First-principles data

CsLaTe2 (space group R-3m) by HSE06 → a 4.757 Å, c-axis lattice parameter 26.71 Å, theoretical density 5.016 g cm⁻³, mean nearest-neighbor separation 3.405 Å, separation of the closest pair of atoms 3.256 Å
KAgF₅ (space group C2/m, No. 12) by r²SCAN → a 9.008 Å, lattice constant b 4.160 Å, c-axis lattice parameter 5.990 Å, theoretical density 3.898 g cm⁻³, mean nearest-neighbor separation 2.055 Å, conventional unit-cell parameter β 113.3 deg
Cd3Hg3S2Te4 (space group Pm) by r²SCAN → a 7.764 Å, lattice constant b 4.491 Å, c-axis lattice parameter 11.02 Å
Co₄PdAl₅ (space group P4/mmm, No. 123) by r²SCAN → a 2.811 Å, c-axis lattice parameter 15.01 Å, theoretical density 6.678 g cm⁻³, mean nearest-neighbor separation 2.471 Å, separation of the closest pair of atoms 2.441 Å
TaVO5 (space group Pnma), Bi substituting for V, 1 in 4 by r²SCAN → a 11.91 Å, lattice constant b 5.519 Å, c-axis lattice parameter 6.972 Å, average of the 4 shortest interatomic distances from the doping site 1.972 Å, volumetric strain based on volume per atom -0.498 %
Cu₂CdSnS₂Se₂ (space group C2, No. 5) by r²SCAN → a 12.51 Å, lattice constant b 5.709 Å, c-axis lattice parameter 5.724 Å
Nb₅Fe (space group P4/mmm, No. 123), substitutional nickel impurity at the iron site (Ni(Fe)), 1 in 4 by PBEsol → a 3.207 Å, c-axis lattice parameter 9.522 Å, average of the 8 shortest interatomic distances from the doping site 2.708 Å, volumetric strain based on volume per atom 0.091 %
Ta₃B₄ (space group Immm, No. 71), substitutional copper impurity at the tantalum site (Cu(Ta)) (7-fold site), 1 in 15 by r²SCAN → a 3.110 Å, lattice constant b 3.291 Å, c-axis lattice parameter 13.98 Å, average of the 7 shortest interatomic distances from the doping site 2.389 Å, volumetric strain based on volume per atom -0.804 %